First-principles data

Within MS2, GeSiO4 in Cmmm (on the lattice of SnSiO4) is found to have a calculated energy band gap of 1.56 eV. Fe₂CoNi₉ in Cmmm, orthorhombic was studied in DFT-LDA, where its electronic DOS in a window of about ±0.4 eV centered on the Fermi energy equals 1.151 states/eV per atom, its spin polarization near the Fermi level equals -61.86 % and its maximum spin magnetic moment on a single atom equals 2.714 Bohr magnetons. Within PW91, a sheet of GeSb2SeTe3 (+1.2% biaxial strain in its plane) (remark: doubtful) is found to have an electron affinity χ of 4.90 eV. CsMnI₃ in P6₃/mmc, hexagonal was studied in r2SCANh, where its calculated energy band gap equals 3.83 eV.